DFT results

Within r2SCAN, migration of the silver interstitial in HfO<sub>2</sub> (hafnium oxide) (polar orthorhombic, q = +1) (remark: this method missed its lab check) is found to have a migration energy along the [0 0 1] direction of 1.23 eV. a (10-10)-oriented C14 Laves phase Cr<sub>2</sub>Ti surface (top layer Ti<sub>2</sub>Cr, then 2 Cr) was studied in r2SCAN, where its scalar surface stress ½ Tr f (positive if tensile) equals 2.7 N/m. a (001)-oriented Ge<sub>7</sub>Si<sub>25</sub> surface in P1 (top layer Ge<sub>2</sub>Si<sub>2</sub>, then 4 Si, from the bulk band edges) was studied in HSE06, where its ionization potential equals 5.05 eV. Within r2SCAN, a (001)-oriented BCaNPd surface in P4/nmm (top layer CaN, then B) is found to have a surface energy of 0.92 J/m². F on O's site next to a vacancy of O in beta-Ga2O3 in C2/m was studied in r2SCAN, where its metastable (+3/+2) CTL above the VBM equals 1.89 eV and its metastable (+2/+1) CTL above the VBM equals 0.72 eV. a (110)-oriented β-cesium tin iodide surface (top layer half a layer of Sn<sub>2</sub>I<sub>2</sub>, then I) was studied in r²SCAN+rVV10, where its out-of-plane displacement of outer tin atoms (positive away from the slab centre) equals -0.21 Å and its out-of-plane displacement of outer iodine atoms (positive away from the slab centre) equals -0.52 Å. Within r2SCAN, the (210) surface of Y4ON3 in Pm-3m (ending in Y2ON over Y2N2) is found to have a work function of 2.33 eV. Within r2SCAN, the (10-11) surface of SrPd5 in P6/mmm (ending in half a plane of Pd over Pd and Pd and, on the other side, ending in half a plane of Pd over SrPd2) is found to have a mean surface excess energy per unit area of 1.44 J/m² and a tensile surface stress averaged over both faces and all in-plane directions of 1.2 N/m. Within r2SCAN, a random substitutional alloy of Nb<sub>3</sub>Te<sub>0.75</sub>Au<sub>0.25</sub> in Pm-3n is found to have a heat of mixing of -0.7 meV/atom, a ΔH<sub>mix</sub>/[x(1 − x)] of -0.014 eV per shared site, a net spin magnetization of 0.00 μ_B/atom, a volumetric mass density of 9.68 g/cm³ and a unit-cell volume increase over the Vegard value of 0.1 %. a (101)-oriented AgCuGa<sub>2</sub>Se<sub>4</sub> surface in I-4 (top layer Se, then Ga, Se and Ga, from the bulk band edges) was studied in r2SCAN, where its electron affinity χ equals 4.77 eV. Within r²SCAN+U, a (01-1)-oriented Cs<sub>2</sub>N<sub>4</sub>NiO<sub>12</sub> surface in P-1 (top layer O, then O and 2 Cs) is found to have a surface energy of 0.13 J/m². Within r2SCAN, the C<sub>O</sub>–Sr<sub>Zr</sub> pair in monoclinic zirconia (remark: C_O–Sr_Zr(+4) is lower with its parts further apart; the host may rearrange around C_O–Sr_Zr(+4); C_O–Sr_Zr(+4) may not be converged) is found to have a metastable (+4/+3) CTL above the VBM of 2.43 eV. alpha-aluminum arsenate was studied in r2SCAN, where its heat of formation equals -2.17 eV/atom. When it is measured, the formation enthalpy is -1431.1 kJ/mol (298.15 K). F<sub>6</sub>IrNi in P-31c was studied in r2SCAN, where its magnetic moment per atom equals 0.38 μ_B/atom. Within r2SCAN, neutral v<sub>Ga</sub> in CuPt-ordered AlAs<sub>2</sub>Ga in R3m (under gallium-rich conditions) is found to have a formation energy of the unrelaxed defect of 4.25 eV. Within HSE06, Li<sub>Mg</sub> in AlCuMg<sub>2</sub>Se<sub>4</sub> in I-42m is found to have a (0/−1) CTL above the VBM of 0.43 eV and a (0/−1) CTL below the CBM of 2.28 eV. Within HSE06, K migration by the interstitial mechanism in Si2N2O in Cmc21 (orthorhombic, charge +1) is found to have a migration energy along [0 0 1] of 0.90 eV. Within r²SCAN with HSE06 band edges, v<sub>F</sub> in trirutile lithium hexafluorogermanate (4f position, fractional coordinates 0.28, 0.28, 0, optimal growth conditions for forming this defect) is found to have a defect formation energy of the +1 charge state for E<sub>F</sub> at the valence band edge of -3.75 eV, a defect formation energy of the 0 charge state for E<sub>F</sub> at the valence band edge of 1.84 eV and a defect formation energy of the -1 charge state for E<sub>F</sub> at the valence band edge of 7.88 eV. N<sub>O</sub> in β-boron oxide in Cmc2<sub>1</sub> (crystallographic site 8b, atomic coordinates (0.21, 0.13, 0.35)) was studied in HSE06 (remark: further charges may be stable), where its (0/−1) CTL above the VBM equals 3.11 eV and its (0/−1) CTL below the CBM equals 7.53 eV. The (0001) surface of Y3NiPt2Zn3 in P-62m (ending in Y3Ni over Pt2Zn3) was studied in r2SCAN, where its work function equals 3.14 eV. Migration of the copper interstitial in HfSiO<sub>4</sub> (hafnium silicate) (zircon-type, q = +2, unpaired electrons: 1) was studied in CCSD(T) embedded in RPA+ (remark: this method missed its lab check), where its migration energy along the [0 0 1] direction equals 0.32 eV. Within r²SCAN with HSE06 band edges, Al<sub>Si</sub> in sillimanite (Al<sub>2</sub>O<sub>5</sub>Si) is found to have a number of unpaired electrons in the 0 charge state of 1 and a number of unpaired electrons in the -1 charge state of 0.00. Within r2SCAN, the (0001) surface of ZrMoP in P-62m (ending in Zr3P over Mo3P2) is found to have a work function of 3.62 eV. The (001) surface of YVOSe2 in C2/m (ending in half a plane of V over Se) was studied in r2SCAN, where its site-projected magnetic moment of the outermost V atoms equals 1.77 Bohr magnetons. Within HSE06, v<sub>Zn</sub> in MgO<sub>4</sub>Zn<sub>3</sub> in Pmn2<sub>1</sub> (site 2a: 0 0.83 0.5) is found to have a (+2/−1) CTL above the VBM of 0.76 eV, a (+2/−1) CTL below the CBM of 2.44 eV, a (−1/−2) CTL above the VBM of 1.48 eV and a (−1/−2) CTL below the CBM of 1.72 eV. Within r²SCAN+rVV10, a (-111)-oriented C<sub>2</sub>H<sub>10</sub>Ga<sub>2</sub>Ge<sub>4</sub>N<sub>2</sub>O<sub>12</sub> surface in P-1 (top layer Ga, then O) is found to have a surface energy of 0.85 J/m². CaIn2O4 in Fd-3m was studied in r²SCAN with HSE06 band edges, where its p-type pinning level above the valence band edge equals 1.97 eV and its n-type pinning energy below the conduction band minimum equals -0.39 eV. Within r2SCAN, neutral v<sub>Co</sub> in CoErSi<sub>2</sub> in Cmcm (under cobalt-rich conditions) is found to have a formation energy of the unrelaxed defect of 1.41 eV and a net magnetic moment change without the 4f contribution of 0.0 Bohr magnetons. a (001)-oriented S<sub>6</sub>Sc<sub>5</sub> surface in C2/m (top layer half a layer of Sc, then 3 S) was studied in r2SCAN, where its work function equals 1.94 eV. Sn<sub>Ba</sub> in Ba<sub>4</sub>O<sub>10</sub>Sn<sub>3</sub> in I4/mmm (Wyck. 4e, frac. coords [0, 0, 0.3]) was studied in DD-RSH-CAM (remark: further charges may be stable), where its (+2/0) CTL above the VBM equals 2.93 eV and its (+2/0) CTL below the CBM equals 1.48 eV. Eu<sub>Sr</sub> in BiO<sub>6</sub>ScSr<sub>2</sub> in P2<sub>1</sub>/c was studied in r²SCAN with HSE06 band edges, where its emission FWHM at 300 K for hole capture in charge state 0 equals 0.45 eV. Within HSE06, the Zn<sub>Ga</sub>–v<sub>O</sub> pair in InGaZnO<sub>4</sub> (IGZO) in P2/m (alloy in an ordered configuration) is found to have a total spin moment for q = +1 of 0 Bohr magnetons and a total spin moment for q = -1 of 0 Bohr magnetons.